Computed values

LDA on r2SCAN+rVV10 geometries run on Fe-on-Li substitutional defect at the 180° ferroelectric domain wall parallel to (11-20) in R3c LiNbO3, the Y wall, charge +2, defect at (0.25, 0.25, 0.25) of the non-polar parent's rhombohedral cell, one defect per 82 Å² of wall (remark: not checked against measurements) finished: barrier for the same area of wall without the defect = 0.142 eV
HSE06 hybrid DFT run on β-Si3N4, interstitial Fe atom (Fe_i), charge +1, spin 3/2, about S6 symmetry, nucleus: N with 3 Si at 1.75 to 1.76 Å, 2.44 Å from the atom with the most spin, mean of 6 alike finished: net p spin on the atom (in its PAW sphere) = 0.009 electrons
PBEsol on HSE06 geometries run on GaN, F on the N site (FN), charge +1, spin 1/2, about Cs symmetry, nucleus: N with 4 Ga at 1.90 to 1.98 Å, 3.29 Å from the atom with the most spin (remark: this charge is never the stable one) finished: isotropic ¹⁴N hyperfine coupling a = 6.38 MHz, axial ¹⁴N hyperfine coupling b (A∥ = a + 2b) = 0.59 MHz, quadrupole coupling eQVzz/h of ¹⁴N = 0.43 MHz, net spin on the atom (in its Voronoi cell) = 0.016 electrons
r2SCAN meta-GGA run on Cl segregated to the coincidence interface between Mo(110) and N-terminated wurtzite AlN(000-1), one solute atom per 0.84 nm², matched at 6:5 surface cells, rotated by 19.5°, AlN strained by 1.4% and -0.6% (remark: not checked against measurements; an idealized interface, with no sites tried inside the AlN) finished: segregation energy from a substitutional site in bulk Mo (negative if bound) (most stable site) = -2.85 eV
LDA on r2SCAN+rVV10 geometries run on vacuum-separated Hf0.5Zr0.5O2 (112) slab containing 8 cation planes and constructed from the tetragonal structure (space group P42/nmc), indexed on a 3.6 × 3.6 × 5.2 Å cell, Hf and Zr in alternate planes, with 3 × (O replaced by NH) on each face per 37 Å² cell (remark: not checked against measurements; rough, as the bare film leaves this phase) finished: energy change from the bare film (per O replaced by NH, taking up NH3 and giving off H2O, negative if favorable) = 0.951 eV
DFT (PBEsol) run on gamma-TiCu, r2SCAN structure finished: product ρλ of resistivity and mean free path (constant mean free path, along a) = 9.60 ×10⁻¹⁶ Ω m², product ρλ of resistivity and mean free path (constant mean free path, along c) = 14.2 ×10⁻¹⁶ Ω m², product ρλ of resistivity and mean free path (constant mean free path, from the conductivity's mean over directions) = 10.8 ×10⁻¹⁶ Ω m²
DFT (PBEsol) run on Hf0.5Zr0.5O2 (polar orthorhombic Pca2₁) doped with La on 6.25% of the cation sublattice and charge-balanced by vacancies on 1.56% of O sites, (001) film at -1% biaxial strain, one quasi-random Hf15Zr15La2O63 cell, uniform polarization reversal with the polar and spacer layers swapping roles (remark: not checked against measurements) finished: switching barrier = 52.6 meV per formula unit, energy of the reversed state relative to the start, with the dopants left in place = 33.0 meV per formula unit, spontaneous polarization (half the charge switched along c) = 49.9 μC/cm²
ωB97M-V//r2SCAN+rVV10 run on SiMe3Cl adsorbed on bare bixbyite In2O3(111), coverage 0.56 per nm², reacted: split into SiC3H9 (on O) and Cl (on In), 1 Si-Cl bond opened (remark: not checked against measurements; other products may be lower) finished: reactive adsorption energy from the gas (negative if exothermic) = -3.13 eV
ωB97M-V//r2SCAN+rVV10 run on adsorption structure of COS on bare, non-hydroxylated α-Al2O3(0001), coverage 0.73 per nm², intact (remark: not checked against measurements) finished: adsorption energy (negative if bound) = -1.51 eV
r2SCAN+rVV10 run on tetragonal P4mm PbTiO3(001) ferroelectric capacitor with Pt(001) electrodes under short-circuit boundary conditions, 17 cation planes thick, ending in PbO, fcc Pt strained to fit the film, abrupt single-domain model, with Ca in place of all the outermost cations at its top interface, polarized away from the top interface (remark: not checked against measurements) finished: out-of-plane polarization in the film's middle as a share of the bulk's = 91 %
r2SCAN meta-GGA run on interstitial H in amorphous In-Ga-Sn-Zn oxide (In:Ga:Sn:Zn = 2:1:1:2), charge +1, as a hydroxyl whose O is bonded to Zn at 2.07 Å, In at 2.27 Å, In at 2.27 Å, with the next O 2.02 Å from H (remark: a learned potential made the glass; this method's wavenumbers just missed their lab check) finished: harmonic O-H stretch wavenumber = 3430 cm-1, O-H bond length = 0.983 Å, Bader charge of H = 0.61 e
rev-vdW-DF2//r2SCAN+rVV10 run on otherwise H-terminated Ge(001)-(2×1) with one C atom as the dimer partner of the first atom, reaction Cl* + H* → HCl(g) (recombinative desorption) at neighbouring atoms of two dimers in one row (Ge-Cl and Ge-H), 2.56 nm² cell (remark: not checked against measurements) finished: reaction energy (to the separated products) = 1.95 eV
r2SCAN + harmonic transition-state theory run on SiO2 on Si(001), Si dangling bond (backed by three Si, a model of the Pb1 centre) near the interface, 0.6 Å into the Si from interface 2, total charge +1, reaction: Si-H → bare Si + H in a nearby bond (remark: one path at one site in one model; only H's modes are counted; no tunnelling; the same calculation in HSE06 missed its lab check) finished: kinetic isotope effect on the reverse rate, hydrogen over deuterium (at 125 °C) = 1.9, kinetic isotope effect on the reverse rate, hydrogen over deuterium (at 400 °C) = 1.6
RPBE//r2SCAN+rVV10 run on hydroxylated low-quartz SiO2(0001) with 9.7 geminal Si-OH per nm², etch step (*O)2Si(OH)2 + HCl(g) → (*O)2SiCl(OH) + H2O(g) (HCl replacing OH), 1.44 nm² cell (remark: not checked against measurements) finished: adsorption energy before reaction (negative if bound) = -0.02 eV, reaction energy (from the separated reactants to the separated products) = 0.48 eV, reaction energy (from the separated reactants to the adsorbed products, before desorption) = 0.25 eV, desorption energy of the gaseous product = 0.23 eV
RPBE//r2SCAN+rVV10 run on GaF3(01-12) (5-fold-coordinated site), reaction Ga(OCH3)2* + F* + Si(CH3)3(OCH3)(g) → Ga(OCH3)3* + SiF(CH3)3(g) at a top Ga atom (originally bonded to 5 F), 2.01 nm² cell (remark: not checked against measurements; a state may be metastable) finished: reaction energy of the ligand's uptake = 0.46 eV
r2SCAN meta-GGA run on amorphous InGaZnO4 (cooled at 270 K/ps), Ga atom (bonded to 4 O; 3.86 Å from the defect) at interstitial H (charge +1; as a hydroxyl; nearest metals Zn at 2.3 Å, Zn at 2.4 Å, Ga at 2.5 Å, Ga at 2.8 Å and In at 3.2 Å) (remark: such values missed their lab check; a learned potential made the glass) finished: quadrupole coupling C_Q of ⁷¹Ga = 11.4 MHz, field-gradient asymmetry η = 0.89